DFT results

α-Al2O3 (space group R-3c), N on O's site next to Zn on Al's site, charge -1, spin 1/2, about C1 symmetry, nucleus: Zn with 5 O at 1.94 to 2.19 Å and 1 N at 2.20 Å, part of the defect, 2.2 Å from the atom with the most spin; r2SCAN on HSE06 geometries (remark: the isotropic part lacks core polarization); ⁶⁷Zn Fermi contact parameter a: -1.27 MHz; axial component (A∥ − A<sub>iso</sub>)/2 of the ⁶⁷Zn hyperfine tensor: 6.60 MHz
wurtzite ZnO (space group #186), complex of sulfur at the oxygen position and sulfur at the oxygen position (S<sub>O</sub>–S<sub>O</sub>), charge +1, spin 1/2, about Cs symmetry, nucleus: Zn with 3 O at 1.94 to 1.95 Å and 1 S at 2.28 Å, 2.28 Å from the atom with the most spin, mean of 2 alike; DD-PBE0 on HSE06 geometries (remark: this charge is never the stable one; the isotropic part lacks core polarization); ⁶⁷Zn Fermi contact parameter a: -6.36 MHz; axial component (A∥ − A<sub>iso</sub>)/2 of the ⁶⁷Zn hyperfine tensor: -0.58 MHz
diamond cubic Si (space group #227), complex of substitutional zinc and sodium in an interstitial position (Zn<sub>Si</sub>–Na<sub>i</sub>), charge 0, spin 1/2, about Cs symmetry, nucleus: Zn with 4 Si at 2.29 to 2.71 Å and 1 Na at 2.50 Å, part of the defect, 2.71 Å from the atom with the most spin; HSE06 (remark: probably depends on the cell's size; the isotropic part lacks core polarization); ⁶⁷Zn Fermi contact parameter a: -7.61 MHz; axial component (A∥ − A<sub>iso</sub>)/2 of the ⁶⁷Zn hyperfine tensor: 6.88 MHz
InGaZnO4 (space group P2/m), Ga on Zn's site next to Li on Zn's site, Ga and Zn ordered in rows, charge +1, spin 1/2, about C1 symmetry, nucleus: Zn with 4 O at 1.96 to 2.04 Å, 2.04 Å from the atom with the most spin; DD-PBE0 on HSE06 geometries (remark: the isotropic part lacks core polarization); ⁶⁷Zn Fermi contact parameter a: -13.5 MHz; axial component (A∥ − A<sub>iso</sub>)/2 of the ⁶⁷Zn hyperfine tensor: -0.72 MHz
monoclinic Ga<sub>2</sub>O<sub>3</sub>, complex of zinc at the gallium position and lithium in an interstitial position (Zn<sub>Ga</sub>–Li<sub>i</sub>), charge +2, spin 1, on the Ga site with 4 O at a mean 1.84 Å, about Cs symmetry, nucleus: Zn with 4 O at 1.80 to 2.08 Å, 1 Ga at 2.50 Å and 1 Li at 2.50 Å, part of the defect, 2.99 Å from the atom with the most spin; PBEsol on HSE06 geometries (remark: the isotropic part lacks core polarization); ⁶⁷Zn Fermi contact parameter a: -0.18 MHz; axial component (A∥ − A<sub>iso</sub>)/2 of the ⁶⁷Zn hyperfine tensor: 0.07 MHz
wurtzite AlN (space group P63mc), Zn on Al's site next to Zr on Al's site, charge -1, spin 1/2, about Cs symmetry, nucleus: Zn with 4 N at 1.99 to 2.06 Å, part of the defect, 2.87 Å from the atom with the most spin; r2SCAN on HSE06 geometries (remark: the isotropic part lacks core polarization); ⁶⁷Zn Fermi contact parameter a: -1.75 MHz; axial component (A∥ − A<sub>iso</sub>)/2 of the ⁶⁷Zn hyperfine tensor: -0.87 MHz